Simulation summary

Within DFT-HSE06, Ga on the P site in cubic InP [F-43m] (charge +3, spin 1/2, about Cs symmetry, nucleus: In with 4 P at 2.54 to 2.59 Å, 5.72 Å from the atom with the most spin, mean of 2 alike) (remark: this charge is never the stable one; the isotropic part lacks core polarization) is found to have a smallest-magnitude principal value of the ¹¹⁵In hyperfine tensor of 39.5 MHz, an A(¹¹⁵In) principal value (second largest in magnitude) of 40.7 MHz and a ¹¹⁵In HFC tensor principal value of greatest magnitude of 70.3 MHz.